We ran RS-DDH on Bi substituting for S (site 2 of 3) in NaScP2S6 [Fdd2] (1 in 24) and found that its computed largest gap near E_F is 1.944 eV, its computed energy separation between the highest filled and lowest empty states is 1.944 eV, its total magnetization of the cell is 1 Bohr magnetons and its maximum spin magnetic moment on a single atom is 0.393 Bohr magnetons.
We ran GGA-PBEsol on NbV4Mn5 [P4/mmm] and found that its wavenumber of the lowest-lying optical phonon at the Brillouin zone centre (negative if imaginary) is 72.19 cm^-1.
When Ta2Nb2CrN5 [I4mm] is calculated with r2SCAN meta-GGA (remark: not the ground state), the density of electronic states g(E) within roughly 0.2 eV on either side of the Fermi level is 0.376 states/eV per atom, the degree of spin polarisation around E_F is 6.97 % and the maximum spin magnetic moment on a single atom is 2.644 Bohr magnetons.
We ran HSEsol on V_{Mn}× in BaYMn4P4 [P4/mmm] (40-atom cell) and found that its density of electronic states g(E) within roughly 0.4 eV on either side of the Fermi level is 0.353 states/eV per atom, its degree of spin polarisation around E_F is -8.22 %, its total magnetization of the cell is 53.42 Bohr magnetons and its maximum spin magnetic moment on a single atom is 3.667 Bohr magnetons.
We ran vdW-DF-cx on F_{i}× in RuGaF6 [R-3] (32-atom cell) and found that its total magnetization of the cell is 3 Bohr magnetons and its maximum spin magnetic moment on a single atom is 0.835 Bohr magnetons.
We ran DFT-LDA on SrLaAgSe3(100) [P21/m] (7.6 Å film) and found that its computed lowest direct bandgap is 1.020 eV.
When Li2UBr6 [C2/m] is calculated with TASK, the magnetization M is 0.22 Bohr magnetons per atom.
We ran BEEF-vdW on Hg_{Ga} (site 1 of 2) in alpha′-Ga2S3 [Cc] (1 in 16) and found that its total magnetization of the cell is 0.981 Bohr magnetons and its maximum spin magnetic moment on a single atom is 0.279 Bohr magnetons.
We ran r2SCAN meta-GGA on ZrNbNi2Ge4 [P4mm] and found that its computed VBM–CBM gap is 0.00 eV.
We ran HSE06+D3(BJ) on Sb4STe5 [Pm] and found that its computed largest gap near E_F is 0.691 eV and its computed energy separation between the highest filled and lowest empty states is 0.691 eV.
We ran r2SCAN meta-GGA on ordered Zr0.5Ti0.5As(11-20) [P63mc] (7.4 Å film) and found that its E_surf is 1.45 J/m2.
We ran GGA-PBEsol on a (110) surface slab of MgTi2Mo (about 9 Å thick (on the ordered crystal's own axes), with Ca for the outermost Mg) and found that its density of electronic states g(E) within roughly 0.2 eV on either side of the Fermi level is 1.269 states/eV per atom.
When V_{Ag}× (site 2 of 2) in Ag2GaSnSe4 [I-4] (40-atom cell, from the pure elements) is calculated with PET-OMat-S (machine-learned potential), the formation energy E_f is 0.03 eV.
We ran DFT-LDA on CsH [P63/mmc] and found that its E_form is -0.30 eV/atom. Experimentally, CsH (Fm-3m) has a formation enthalpy of -54.18 kJ/mol (298 K).
When a neutral Cu vacancy (site 2 of 5) in SrMgCu10 [Pmmm] (24-atom cell) is calculated with DFT-LDA, the density of electronic states g(E) within roughly 0.4 eV on either side of the Fermi level is 0.331 states/eV per atom.
We ran HSE03 on Zr_{Co}× in Zr4CoCu3 [Pmm2] (32-atom cell) and found that its density of electronic states g(E) within roughly 0.4 eV on either side of the Fermi level is 0.837 states/eV per atom.